First-principles data

compound  case  theory  result
Sr-doped polar orthorhombic ZrO<sub>2</sub> (Pca2₁) with Sr on 6.25% of cation sites and charge-compensating vacancies on 3.12% of O sites  (001) film, -2% biaxial strain, one Zr<sub>30</sub>Sr<sub>2</sub>O<sub>62</sub> SQS  r2SCAN+rVV10  Bader charge of Sr (average) 1.59 e; Bader charge of Zr (average) 2.67 e; Bader charge of O (average) -1.35 e
O-deficient, Sr-doped monoclinic Hf<sub>0.75</sub>Zr<sub>0.25</sub>O<sub>2</sub> (P21/c), 3.12% of cation sites holding Sr and 1.56% of O sites empty for charge neutrality  σ = 0, single SQS configuration, Hf<sub>23</sub>Zr<sub>8</sub>SrO<sub>63</sub>  r2SCAN+rVV10  Bader charge of Sr (average) 1.59 e; Bader charge of Hf (average) 2.72 e; Bader charge of Zr (average) 2.68 e; Bader charge of O (average) -1.36 e
Sr-doped polar orthorhombic ZrO<sub>2</sub> (Pca2₁) with Sr on 3.12% of cation sites and charge-compensating vacancies on 1.56% of O sites  (111) film, +1% biaxial strain, one Zr<sub>31</sub>SrO<sub>63</sub> SQS  r2SCAN+rVV10  Bader charge of Sr (average) 1.59 e; Bader charge of Zr (average) 2.69 e; Bader charge of O (average) -1.35 e
HfO<sub>2</sub> + 3.12 at.% Sr (cation basis), orthorhombic Pbca, antipolar, with 1.56% of O sites empty to balance the dopant charge  Hf<sub>31</sub>SrO<sub>63</sub> SQS supercell, one configuration, matched to the polar phase's (111) plane at 0% biaxial strain, own lowest-energy orientation  r2SCAN+rVV10  Bader charge of Sr (average) 1.60 e; Bader charge of Hf (average) 2.73 e; Bader charge of O (average) -1.37 e